solid Ti(C17H29)(C7H7) (C17H29 has SMILES CC(C)c1c[c-](C(C)C)c(C(C)C)c1C(C)C, C7H7 has SMILES C1=CC=C[CH-]C=C1), molecular crystal, sp. gr. P21/c, Z(primitive) = 4, assumed isotypic with the Zr analogue
functional: rev-vdW-DF2
mean Ti-C bond length: 2.279 Å
shortest intermolecular H-H contact: 2.05 Å
shortest intermolecular C-H contact: 2.66 Å
shortest intermolecular C-C contact: 3.54 Å